Calculated properties

alpha-Al₂O₃, (F_O + La_Al) complex, charge -1; DFT (r2SCAN) (remark: such values missed their lab check, which had only other elements); Al 2p binding energy shift relative to defect-free bulk in the initial-state approximation (single atom 2.0 Å from the defect centre): -0.14 eV; Al 2p binding energy shift relative to defect-free bulk in the initial-state approximation (single atom 2.3 Å from the defect centre): -0.36 eV; Al 2p binding energy shift relative to defect-free bulk in the initial-state approximation (single atom 2.5 Å from the defect centre): -1.18 eV; Al 2p binding energy shift relative to defect-free bulk in the initial-state approximation (single atom 2.9 Å from the defect centre): -0.01 eV
wurtzite AlN, (Ti_Al + Zn_Al) complex, charge 0; DFT (r2SCAN) (remark: such values missed their lab check, which had only other elements); initial-state Al 2p ΔBE referenced to the defect-free host (1 atom, distance to defect center 3.9 Å, algebraic minimum over 2 nonequivalent sites at that distance): -0.22 eV; initial-state Al 2p core-level shift (CLS, binding-energy scale) from pristine bulk for one atom in the shell 3.9 Å from the defect center, higher in value of the shell's 2 site classes: 0.18 eV; initial-state Al 2p core-level binding-energy shift relative to the perfect crystal, averaged over 2 atoms 4.1 Å from the defect center: -0.27 eV; initial-state Al 2p core-level binding-energy shift relative to the perfect crystal, averaged over 2 atoms 4.4 Å from the defect center: -0.24 eV